First-principles data

InGaZnO4 (amorphous, low density, 5.53 g/cm³), Ga atom (neighbours O at 1.82, 1.83 and 1.87 Å; H at 1.62 Å; nearest metal Ga at 3.05 Å; 1.62 Å from the defect) at an O vacancy holding one H (charge -1; as H on metal; the missing O was bonded to 1 In, 1 Ga and 1 Zn; nearest metals Ga at 1.8 Å, Zn at 1.9 Å, In at 2.6 Å, Ga at 2.8 Å and Ga at 3.4 Å) by r²SCAN (remark: such values missed their lab check; a learned potential made the glass; metals trap two of the electrons, and in HSE06 such forms are almost never as stable as charge +1) -> C_Q(⁷¹Ga) 11.0 MHz, electric field gradient asymmetry parameter 0.34
amorphous In-Ga oxide (In:Ga = 1:5), Ga atom (bonded to 4 O; 3.15 Å from the defect) at an O vacancy (charge +2; the missing O was bonded to 2 In and 2 Ga; nearest metals Ga at 2.0 Å, In at 2.4 Å, In at 3.0 Å, Ga at 3.1 Å and In at 3.3 Å) by r²SCAN (remark: such values missed their lab check; a learned potential made the glass; includes a lasting rearrangement of the glass; the sign means little, as η is near 1) -> C_Q(⁷¹Ga) 8.0 MHz, electric field gradient asymmetry parameter 0.90
amorphous In-Ga oxide (In:Ga = 1:2), Ga atom (bonded to 4 O at 1.80 to 1.87 Å), defect-free, quenched sample 2 by r2SCAN with semicore states (remark: such values missed their lab check; a learned potential made the glass) -> C_Q(⁷¹Ga) -13.9 MHz
amorphous In-Ga-Zn-O (In:Ga:Zn = 1:4:1), Ga atom (with a share of the trapped electrons; neighbours O at 1.91, 1.94, 1.96 and 2.17 Å; nearest metal Ga at 2.96 Å; 1.65 Å from the defect) at an O vacancy (charge 0; the missing O was bonded to 3 Ga; nearest metals Ga at 1.5 Å, Ga at 1.7 Å, Ga at 2.3 Å, Ga at 3.1 Å and Zn at 3.1 Å) by r²SCAN (remark: such values missed their lab check; a learned potential made the glass) -> C_Q(⁷¹Ga) -9.9 MHz, electric field gradient asymmetry parameter 0.31
amorphous In-Ga-Zn-O (In:Ga:Zn = 2:2:1), Ga atom (neighbours O at 1.80, 1.83, 1.87 and 1.93 Å; nearest metal Ga at 3.05 Å; 2.4 Å from the defect) at interstitial H (charge +1; as a hydroxyl; nearest metals Ga at 2.4 Å, Zn at 2.6 Å, In at 2.7 Å, Ga at 2.8 Å and In at 2.9 Å) by HSE06 on r2SCAN geometries (remark: such values missed their lab check; a learned potential made the glass; the sign means little, as η is near 1) -> C_Q(⁷¹Ga) 21.0 MHz, electric field gradient asymmetry parameter 0.92
glassy Ga2O3, Ga atom (bonded to 4 O at 1.86 to 1.91 Å), pristine, quenched model 4 by HSE06 on r2SCAN geometries (remark: such values missed their lab check; a learned potential made the glass; the sign means little, as η is near 1) -> C_Q(⁷¹Ga) 19.1 MHz
amorphous In-Ga-Zn oxide (In:Ga:Zn = 1:3:2), Ga atom (bonded to 4 O; 3.95 Å from the defect) at interstitial H (charge -1; as H on metal; nearest metals Ga at 1.6 Å, Zn at 1.8 Å, Ga at 3.0 Å, Ga at 3.3 Å and Zn at 3.4 Å) by r²SCAN (remark: such values missed their lab check; a learned potential made the glass; usually not the lowest form at this charge) -> C_Q(⁷¹Ga) -12.2 MHz, electric field gradient asymmetry parameter 0.42
gallium zinc oxide (amorphous, 5 Ga per 1 Zn), Ga atom (bonded to 4 O; 3.44 Å from the defect) at interstitial H (charge +1; as a hydroxyl; nearest metals Ga at 2.3 Å, Ga at 2.4 Å, Ga at 2.5 Å, Ga at 2.5 Å and Ga at 3.1 Å) by LAK on r2SCAN geometries (remark: such values missed their lab check; a learned potential made the glass) -> C_Q(⁷¹Ga) -14.9 MHz
indium gallium oxide (amorphous, 1 In per 1 Ga), Ga atom (bonded to 4 O; 3.83 Å from the defect) at an O vacancy holding one H (charge -1; as H on metal; the missing O was bonded to 4 In; nearest metals In at 2.1 Å, In at 2.3 Å, In at 2.3 Å, In at 2.6 Å and Ga at 3.1 Å) by r²SCAN (remark: such values missed their lab check; a learned potential made the glass; it may ionize in a larger cell; metals trap two of the electrons, and in HSE06 such forms are almost never as stable as charge +1) -> C_Q(⁷¹Ga) -13.0 MHz, electric field gradient asymmetry parameter 0.69
gallium zinc oxide (amorphous, 1 Ga per 5 Zn), Ga atom (bonded to 4 O; 3.81 Å from the defect) at interstitial H (charge -1; as a hydroxyl; nearest metals Zn at 2.5 Å, Zn at 2.5 Å, Zn at 2.6 Å, Zn at 2.6 Å and Zn at 3.1 Å) by LAK on r2SCAN geometries (remark: such values missed their lab check; a learned potential made the glass; metals trap two of the electrons, and in HSE06 such forms are almost never as stable as charge +1; includes a lasting rearrangement of the glass) -> C_Q(⁷¹Ga) 12.8 MHz
amorphous In-Ga-Zn-O (In:Ga:Zn = 1:1:2), Ga atom (bonded to 4 O; 3.86 Å from the defect) at interstitial H (charge -1; as H on metal; nearest metals In at 1.8 Å, In at 1.9 Å, Zn at 2.2 Å, Zn at 2.9 Å and Zn at 3.2 Å) by r²SCAN (remark: such values missed their lab check; a learned potential made the glass; usually not the lowest form at this charge; includes a lasting rearrangement of the glass) -> C_Q(⁷¹Ga) -14.8 MHz, electric field gradient asymmetry parameter 0.26
amorphous In-Ga-Zn-O (In:Ga:Zn = 3:2:1), Ga atom (bonded to 4 O; 3.03 Å from the defect) at an O vacancy (charge 0; the missing O was bonded to 2 In and 1 Ga; nearest metals In at 1.8 Å, In at 2.3 Å, Ga at 2.6 Å, Ga at 3.0 Å and Ga at 3.3 Å) by r²SCAN (remark: such values missed their lab check; a learned potential made the glass; it may ionize in a larger cell) -> C_Q(⁷¹Ga) -10.2 MHz, electric field gradient asymmetry parameter 0.55